Simulation summary

| formula | space group | functional | remark | result |
|---|---|---|---|---|
| PdNiGeSi | Pm | MACE-MPA-0 (machine-learned potential) | - | volume per atom 14.2 Å³/atom |
| Ge3C | P-4m2 | LDA+SOC | doubtful | density of states within about 0.2 eV of the Fermi energy 0.073 states/eV per atom |
| TaNbO4 | P21/c | RPBE | - | volume per atom 12.2 Å³/atom |
| Na2Zn | I4/mcm | MACE-MPA-0 (machine-learned potential) | doubtful: it relaxed to a cell whose proportions differ from the given one's by over 8% | wavenumber of the lowest-lying optical phonon at the Brillouin zone centre (negative if imaginary) 64.22 cm-1 |